DFT results

Q: What does HSE06-D3//r2SCAN+rVV10 give for acetic acid adsorbed on hydroxylated α-Al2O3(0001), with 15.3 bridging OH per nm² (molecularly adsorbed at 0.73 per nm²) (remark: not checked against measurements)?
A: The adsorption energy (negative if bound) is -1.02 eV.

Task: estimate the LAK result for substitutional Ta at the Al site in an amorphous Al2O3 stack between TaN(001) electrodes with 4.8 extra O/nm² (at interface 1, 2.4 Å from the electrode's outer plane, bonded to 4 O, 8.0×10¹³ per cm²) (remark: one site in one model).
Answer: number of Bader electrons that the electrode gains from the defect 0.97 and Bader charge of the Ta atom 3.00 e